Calculated properties

According to HSE06+D3, SiBr3 (R-3, no. 148) (at 4 GPa) has a computed smallest direct gap of 5.219 eV.
At the GFN1-xTB (tight binding) level, In4P3Sb (Amm2, no. 38) ((100) biaxial strain, ε = -0.75%) (remark: without LO-TO splitting) shows a highest zone-center phonon frequency of 334 cm⁻¹.
According to AM05, HfIr (Pmma, no. 51) has a lowest optical phonon at the zone centre (negative if imaginary) of 46.88 cm⁻¹.
At the PBEsol level, La4Se5S (P-1, no. 2) shows a static dielectric constant of 18.5.
At the r2SCAN level, CaIrRhO6 (P312) shows a net magnetic moment of 0.23 μB per atom.
At the HSE06+BSE level, ScGa2AlN4 (P-42m, no. 111) (ε_biax = -2.4% in the (100) plane, all other strains zero) shows a refractive index at 589 nm with excitons of 2.512.
According to r²SCAN+rVV10, Fe8Sb3As (I4mm, no. 107) (remark: doubtful: it includes the strain energy of another functional's geometry) has an energy of mixing from Fe2As and Fe2Sb in the P4/nmm structure of 19.45 meV/atom.
At the HSE06 level, RhPtGe (F-43m, no. 216) shows a computed band gap of 0.00 eV.
At the r2SCAN level, Mg2Sn2Se3Te (Cm, no. 8) (ε_biax = -3% in the (100) plane, all other strains zero) shows a computed band gap of 0.36 eV.
At the PET-OMat-S (machine-learned potential) level, Cu2ZnPbSe4 (I-4, no. 82) shows a mean lattice thermal conductivity at 300 K of 3.556 W/(m K), a lattice thermal conductivity across the c axis at 300 K of 3.664 W/(m K), a lattice thermal conductivity along the c axis at 300 K of 3.341 W/(m K) and a mean lattice thermal conductivity at 300 K with a single isotope of each element of 3.581 W/(m K).
According to HSE06, Y4Au3Li (P4/mmm, no. 123) ((001) biaxial strain, ε = -2.4%) has a computed band gap of 0.00 eV.
According to HSE12s, CuCN2 (Cmcm) (remark: doubtful: a missing or small moment may come from starting with too little spin, or none) has a computed band gap of 0.00 eV.